DFT results

PbCuPF (P4/mmm) by GGA-PBE -> density 6.788 g/cm³, nearest-neighbor distance averaged over all atoms 2.301 angstrom, lattice parameter a 4.129 angstrom, unit cell dimension c 4.602 angstrom, ⟨d⟩ from the Pb site to its 2 NNs 2.301 angstrom
PtGe4 (P4/nbm) by MACE-MPA-0 (machine-learned potential) (remark: without LO-TO splitting) -> highest phonon wavenumber at q = 0 (without LO–TO splitting) 168 cm^-1
SbVS4, atomically thin sheet by GGA-PBE -> calculated VBM–CBM gap 0.00 eV
K2NiF4-type dibarium stannate, (110) biaxial strain, ε = -1.5% by BLYP -> calculated VBM–CBM gap 2.02 eV
RbW2O6 (Fm-3m) by PET-OMAD-S (machine-learned potential) (remark: without LO-TO splitting) -> highest phonon wavenumber at q = 0 (without LO–TO splitting) 912 cm^-1
GaAl2PAs2 (I-4m2) by LDA -> ΔEf -0.46 eV/atom
Hf2ZrTiO8 (I-42m) by PET-OMAD-S (machine-learned potential) -> average volume per atom 10.8 Å³/atom
Co4GeSi3 (R3), -3% biaxial strain in the (10-10) plane by PET-MAD-S 1.6 (machine-learned potential) -> average volume per atom 10.5 Å³/atom
BiVO4 (bismuth orthovanadate) (P-4m2), cell parameters taken from BiTaO4 by GGA-PBE -> density of electronic states g(E) within roughly 0.2 eV on either side of the Fermi level 0.496 states/eV per atom, spin polarization near EF 47.38 %, maximum atom-resolved spin moment 0.468 μB
FeMnO3 (R-3) by GGA-PBE -> density of electronic states g(E) within roughly 0.2 eV on either side of the Fermi level 0.372 states/eV per atom, spin polarization near EF -99.98 %, maximum atom-resolved spin moment 3.508 μB
PtNi3GeSi3 (Pm), -1.2% uniaxial deformation along [010] by GGA-PBEsol -> density of electronic states g(E) within roughly 0.2 eV on either side of the Fermi level 0.315 states/eV per atom, E_strain 0.758 meV/atom, uniaxial stress (tension positive) -1.296 GPa
alpha-sodium aluminum dioxide (R-3m), (0001) biaxial strain, ε = -1.2% by GLLB-SC -> conduction-band effective mass 0.46 mₑ
Ti2N2O (Cmc21) by HSEsol -> calculated direct gap Eg,dir 3.286 eV
TaAsO (P21/c) by GGA-PBEsol -> average volume per atom 15.1 Å³/atom
HfNi5 (F-43m) by GGA-PBEsol -> ΔEf -0.36 eV/atom
RuTiSi4 (R-3m) by GGA-PBEsol -> average volume per atom 15.3 Å³/atom